DFT results

According to r²SCAN on r²SCAN+rVV10 geometries, a surface Mo atom (bonded to H and 10 Mo, and to C of the adsorbate; level with the adsorbate-free surface's top heavy atom) beside intact adsorbed (benzene)(1,3-cyclohexadiene)ruthenium on clean Mo(110) surface (coverage 0.89 per nm²) (remark: partly dissociated, with a bond stretched by over 18%) has an initial-state Bader charge of Mo (no core hole) of 0.13 e and a final-state partial charge on Mo from Bader analysis, including the charge of the core hole of -0.31 e.